Computed values

Within r2SCAN+rVV10, C20H10La2O18 in P-1 is found to have an electron m* at 8° relative to [101] of 5.4 m_0, an electron m* at 26° relative to [1−10] of 17 m_0 and an electron m* at 19° relative to [11−1] of 34 m_0. Sn-119 Mossbauer data on Ni4SnZn in C2/m was studied in DFT-r2SCAN, where its isomer shift (IS) at the Sn site relative to CaSnO3 or SnO2 equals 1.36 mm/s, its Sn quadrupole splitting equals -0.69 mm/s, its Sn-site V_zz equals 7.57 ×10²¹ V/m² and its η of the EFG at Sn equals 0.80. Within r2SCAN+U+rVV10, K2AgMoBr6 in R-3m is found to have a convex hull distance ΔE_hull of 30 meV per atom and a ρ_calc of 4.06 g/cc. CoPu2RbS4 in Cmcm was studied in DFT-r2SCAN, where its number of electrons in occupied 4p states per Rb atom equals 6.0, its mean energy of the filled rubidium 4p states measured from the Fermi level equals -11.63 eV, its number of electrons in occupied 3d states per Co atom equals 7.7, its mean energy of the filled cobalt 3d states measured from the Fermi level equals -2.29 eV, its number of electrons in occupied 6d states per Pu atom equals 2.1 and its number of electrons in occupied 5f states per Pu atom equals 5.4. Within DFT-r2SCAN, Hf2In2NTi4 in I4/mmm is found to have a product of resistivity and electron mean free path along the least favourable axis of 31.1 ×10⁻¹⁶ Ω m². Within r2SCAN+U, Gd3MoO7 in P212121 is found to have a shear modulus of 69.0 GPa, a Young's modulus E of 175 GPa, a lateral contraction ratio ν of 0.27, a ρ_calc of 7.63 g/cc, a bulk modulus under hydrostatic loading of 118 GPa and an A_U of 0.50. Ba3LaO4 in Pmn21 was studied in DFT-r2SCAN, where its Bader partial charge averaged over Ba sites equals 1.30 e, its Bader partial charge averaged over La sites equals 1.96 e and its Bader partial charge averaged over O sites equals -1.46 e. Ti6PdSe2 in P-62m was studied in DFT-r2SCAN, where its lightness (L*) equals 80, its a* coordinate in CIELAB color space equals 2, its b* value equals 4 and its C* value in CIELAB color space equals 5. Ba2NpO6Pt in C2/m was studied in r2SCAN+U, where its maximum spin moment within an atomic sphere equals 1.03 μ_B. Within DFT-r2SCAN, Sc5Co4In in P4/mmm is found to have a number of electrons in occupied 5p states per In atom of 2.5 and a mean energy of the filled indium 5p states measured from the Fermi level of -2.56 eV. Within r2SCAN+rVV10, Au2GeTe3 in Cmc21 is found to have a Ge-site V_zz of -5.23 ×10²¹ V/m², a η of the EFG at Ge of 0.93, a Ge quadrupolar coupling magnitude of 24.8 MHz and a highest-frequency Ge NQR line of 3.83 MHz. Ba2MgZn3In4 in P-4m2 was studied in DFT-r2SCAN, where its ε_2 at 3 eV excluding the intraband (Drude) term equals 12 and its ε_2 at 5 eV excluding the intraband (Drude) term equals 4.1. BMg2Pt5 in I4mm was studied in DFT-r2SCAN, where its real part of the dielectric function at 633 nm equals -2.6 and its ε″(633 nm) equals 25. Within r2SCAN+U, CdNpO6Ti in P-31c is found to have an average QTAIM atomic volume of Cd of 14.8 Å³, an average QTAIM atomic volume of Np of 14.1 Å³, an average QTAIM atomic volume of Ti of 6.9 Å³ and an average QTAIM atomic volume of O of 13.6 Å³. La2O2Zn in I4/mmm was studied in DFT-r2SCAN, where its NN La–O separation equals 2.39 Å and its NN La–Zn separation equals 3.55 Å. Within DFT-r2SCAN, Hf4VSn3 in I4/mcm is found to have a number of electrons in occupied 5p states per Sn atom of 3.0 and a mean energy of the filled tin 5p states measured from the Fermi level of -3.23 eV. Ag3Ga8In3 in Immm was studied in DFT-r2SCAN, where its shortest Ga–Ga distance equals 2.56 Å, its NN Ag–Ga separation equals 2.75 Å, its NN Ag–In separation equals 3.09 Å and its NN In–Ga separation equals 3.13 Å. Within r2SCAN+U, FeMg2O6Sb in R3 is found to have a Fe-site V_zz of 1.73 ×10²¹ V/m², a η of the EFG at Fe of 0.02, a Sb-site V_zz of 1.57 ×10²¹ V/m², a η of the EFG at Sb of 0.01, a Sb quadrupolar coupling magnitude of 20.7 MHz and a highest-frequency Sb NQR line of 6.20 MHz. MnW5 in Cmmm was studied in DFT-r2SCAN, where its magnetic moment per atom equals 0.3 Bohr magnetons per atom. In2S2Se in P-3m1 was studied in r2SCAN+rVV10, where its centroid of the occupied S 3p PDOS (E_VBM = 0) equals -2.06 eV. La3AlO in Pm-3m was studied in r2SCAN+rVV10, where its NN La–O separation equals 2.51 Å and its NN La–Al separation equals 3.55 Å. Within DFT-r2SCAN, Ba2Pt5Si in I4mm is found to have a ΔH_f of -0.8 eV/atom. Within r2SCAN+rVV10, BiCl6LiSn in P-31c is found to have a NN Li–Cl separation of 2.57 Å, a NN Bi–Cl separation of 2.71 Å and a NN Sn–Cl separation of 2.84 Å. Within r2SCAN+rVV10, Ba2Pd3Sb4Zn in P-4m2 is found to have an unscreened intraband plasma energy of 3.68 eV, a smallest principal Drude plasma energy ħω_p of 2.24 eV, a lowest plasmon energy ħω_pl of 12.01 eV, a −ε_1/ε_2 at 633 nm of 0.01, a solar absorptance α_s (opaque) of 47 % and a fraction of daylight transmitted by a 10-nm-thick film of 45 %. LiO4PbSc in Imma was studied in DFT-r2SCAN, where its Bader partial charge averaged over Li sites equals 0.92 e, its Bader partial charge averaged over Pb sites equals 2.07 e, its Bader partial charge averaged over Sc sites equals 2.10 e and its Bader partial charge averaged over O sites equals -1.27 e. CuMnO7P2 in C2 was studied in DFT-HSE06, where its size of the largest magnetic moment inside any manganese atomic sphere equals 4.15 μ_B and its size of the largest magnetic moment inside any copper atomic sphere equals 0.80 μ_B. BMnV in P-62m was studied in DFT-r2SCAN, where its Bader partial charge averaged over V sites equals 1.18 e, its Bader partial charge averaged over Mn sites equals 0.01 e and its Bader partial charge averaged over B sites equals -1.18 e. Co6Ge2P in P-62m was studied in DFT-r2SCAN, where its reflectivity at 450 nm equals 49 %, its reflectivity at 550 nm equals 53 %, its reflectivity at 633 nm equals 58 % and its reflectivity at 650 nm equals 58 %. Within DFT-r2SCAN, BaInRh in C2/m is found to have a product of resistivity and electron mean free path along the least favourable axis of 53.1 ×10⁻¹⁶ Ω m². Within r2SCAN+U+rVV10, FeAl2I8 in C2/m is found to have a separation of the two highest valence bands in the VBM spin channel of 0.00 eV. Within DFT-r2SCAN, Ca5Pt2Sn in I4/mcm is found to have a number of electrons in occupied 5d states per Pt atom of 9.5, a mean energy of the filled platinum 5d states measured from the Fermi level of -3.16 eV, a number of electrons in occupied 5s states per Sn atom of 1.7, a mean energy of the filled tin 5s states measured from the Fermi level of -7.26 eV, a number of electrons in occupied 5p states per Sn atom of 4.3 and a mean energy of the filled tin 5p states measured from the Fermi level of -1.73 eV. Within DFT-r2SCAN, NbRuTa6 in I4/mmm is found to have an ε_2 at 0.5 eV excluding the intraband (Drude) term of 79, an ε_2 at 0.75 eV excluding the intraband (Drude) term of 52, an ε_2 at 1 eV excluding the intraband (Drude) term of 37, an ε_2 at 1.25 eV excluding the intraband (Drude) term of 32, an ε_2 at 1.5 eV excluding the intraband (Drude) term of 28 and an ε_2 at 2 eV excluding the intraband (Drude) term of 22.